First-principles data

transition-state theory with Eckart tunneling on r²SCAN-D4//ωB97X-D3(BJ) gives the gas-phase reaction W(CH3)4(OH)2 + H2O → W(CH3)3(OH)3 + CH4 (remark: the same calculation in ωB97M-V missed its lab check on rates) a log10 k at 100 °C (high-pressure limit, k in cm³ molecule⁻¹ s⁻¹) of -20.0, a log10 k at 200 °C (high-pressure limit, k in cm³ molecule⁻¹ s⁻¹) of -18.8, a log10 k at 300 °C (high-pressure limit, k in cm³ molecule⁻¹ s⁻¹) of -18.0 and a log10 k at 400 °C (high-pressure limit, k in cm³ molecule⁻¹ s⁻¹) of -17.4. r²SCAN+rVV10 predicts that 4-atom Mn cluster on α-SiO2(101) (cristobalite) with a surface F density of 4.9 nm⁻² (lowest heaped or upright form) has a shortest Mn-Mn bond length in the cluster of 2.73 Å, a shortest adsorbate–F(surface) distance of 3.00 Å, a Q_Bader of the cluster of 0.15 e, a net spin magnetisation of the cluster by Hirshfeld partitioning of 19.8 μ_B and a cluster–substrate binding energy excluding the relaxation of the detached cluster (positive = bound) of 0.35 eV. HSE06 hybrid DFT gives Zn_Ti in rutile TiO2 (remark: the host's gap is unsure) an ε(2+/0) − Ev of 0.68 eV, an Ec − ε(2+/0) of 2.74 eV, an ε(0/2−) − Ev of 0.69 eV and an Ec − ε(0/2−) of 2.73 eV. PBEsol on HSE06 geometries gives Al on Zr's site next to Hf on Zr's site in monoclinic ZrO2 in P21/c (charge 0, spin 1/2, about C1 symmetry, nucleus: Al with 6 O at 1.85 to 2.11 Å, part of the defect, 2.11 Å from the atom with the most spin) (remark: a lower, rearranged state exists) a ²⁷Al CQ of 5.47 MHz and a spin density integrated over the atom's Voronoi cell of -0.007 electrons. HSE06 hybrid DFT gives Sb on Si's site next to interstitial N in diamond cubic Si in Fd-3m (in its lowest form at each charge) a relaxation volume ΔV_rel of the 0 charge state of 18.8 Å³, a minimum dE_f/dε over defect orientations for biaxial tensile strain in the (001) plane, charge state 0 of -172 meV/%, a largest (most positive or least negative) strain derivative of the formation energy among defect orientations, (001) biaxial tension, q = 0 of -91 meV/%, a rate of change of the formation energy with uniaxial-stress tensile strain along [110], q = 0, lowest value over orientations of -120 meV/% and a highest slope of formation energy vs. tensile strain among defect orientations, uniaxial stress along [110], charge 0 of -16 meV/%. HSE06 hybrid DFT predicts that Cu_Ga in zinc-blende GaAs (net spin 1 μB at charge -1 and 0 μB at charge -2) (remark: such barriers missed their lab check, and real ones can be far lower) has a classical activation energy for electron capture at charge -1, from the CC diagram of 1.14 eV, a Marcus barrier height for electron trapping at the defect with charge -1 of 1.36 eV and a nonradiative hole capture barrier in the Marcus approximation, charge state -2 before capture of 0.45 eV. DD-PBE0 on HSE06 geometries predicts that F on O's site next to N on O's site in rutile GeO2 in P42/mnm (charge +1, spin 1/2, about C2v symmetry, nucleus: O with 3 Ge at 1.89 to 1.90 Å, 2.65 Å from the atom with the most spin, mean of 4 alike) has an isotropic ¹⁷O hyperfine constant A_iso of -6.58 MHz, a uniaxial hyperfine constant b of the oxygen-17 nucleus (A∥ = a + 2b) of -3.93 MHz, a ¹⁷O CQ of 7.90 MHz and a spin density integrated over the atom's Voronoi cell of 0.020 electrons. DD-PBE0 on HSE06 geometries gives the (F_O + Hf_Y) complex in cubic Y2O3 in Ia-3, #206 (charge -2, spin 1, on the Y site with 6 O at a mean 2.28 Å, about C1 symmetry, nucleus: Y with 5 O at 2.23 to 2.38 Å, with the most spin) (remark: hardly checked against measurements for such a metal; the orbital term is left out, and may be large; the isotropic part lacks core polarization) an isotropic HFCC of ⁸⁹Y of -22.4 MHz and a ⁸⁹Y dipolar hyperfine coupling constant T (A∥ = A_iso + 2T) of -1.94 MHz.